Computed values

Hf2ZrSnSe6S2 in C2 / vdW-DF (remark: doubtful: it includes the strain energy of another functional's geometry) / energy relative to the composition-weighted average of Hf2ZrSnSe8 and Hf2ZrSnS8 in their C2/m forms 4.294 meV/atom
Hf2ZrSnSe2S6 in Cm / SOGGA (remark: doubtful: it includes the strain energy of another functional's geometry) / energy relative to the composition-weighted average of Hf2ZrSnSe8 and Hf2ZrSnS8 in their C2/m forms 1.908 meV/atom